Computed values

TaHfMo₂P₄ in Amm2 / DFT-PBEsol / energy of formation: -0.92 eV/atom
FePtF6 in R-3 / DFT-PBEsol / energy of formation: -1.62 eV/atom
GeSi₅C₂ in Amm2 / RPA@r²SCAN / energy of formation: 0.29 eV/atom
W₂SnS₃Se₃ in Cm / rVV10 / energy of formation: -0.38 eV/atom
Ta₃C₂ in P3̄m1 / DFT-HSE06 / energy of formation: -0.68 eV/atom
Mg₆CuGa in I4/mmm / DFT-HSE06 (remark: doubtful: it includes the strain energy of another functional's geometry) / energy of formation: -0.03 eV/atom
TiMoP in Pmmn / MACE-MPA-0 (machine-learned potential) (remark: doubtful: it relaxed to a cell whose proportions differ from the given one's by over 8%) / energy of formation: -0.77 eV/atom
Cd₂HgSe₂Te in P3m1 / DFT-PBEsol / energy of formation: -0.39 eV/atom